Crystal & Symmetry & System & Method & Result \\
\hline
NbW2Mo2 & Fmmm & +2% uniaxial strain along [100] & PBE & electronic DOS in a window of about ±0.2 eV centered on the Fermi energy 0.492 states/eV per atom; E_strained − E_unstrained 6.692 meV/atom; stress along the uniaxial loading direction (positive for tension) 6.801 GPa \\
Al4NPSb2 & R3m & - & PBE & electronic DOS in a window of about ±0.2 eV centered on the Fermi energy 0.168 states/eV per atom \\
L12 Ag3Au & Pm-3m & - & PBE & electronic DOS in a window of about ±0.2 eV centered on the Fermi energy 0.305 states/eV per atom \\
Al2Th3 & P4/mbm & +3% (001) biaxial strain & PBEsol & electronic DOS in a window of about ±0.2 eV centered on the Fermi energy 1.181 states/eV per atom; E_strained − E_unstrained 19.19 meV/atom; direction-averaged in-plane stress σ_ip (positive for tension) 3.796 GPa \\
CuNi2Co2 & R3m & - & PBE & electronic DOS in a window of about ±0.2 eV centered on the Fermi energy 1.018 states/eV per atom; near-E_F spin polarization -67.67 %; maximum site-projected spin moment 1.642 μ_B \\
LiPd2Cd & Fm-3m & - & PBEsol & electronic DOS in a window of about ±0.2 eV centered on the Fermi energy 0.187 states/eV per atom; average v_F 10.12 10⁵ m/s \\
W5Nb2 & C2/m & -0.5% (010) biaxial strain & PBEsol & electronic DOS in a window of about ±0.2 eV centered on the Fermi energy 0.421 states/eV per atom; E_strained − E_unstrained 1.300 meV/atom; direction-averaged in-plane stress σ_ip (positive for tension) -2.356 GPa \\
Nb5C2N3 & C2/m & - & PBEsol & electronic DOS in a window of about ±0.2 eV centered on the Fermi energy 0.422 states/eV per atom \\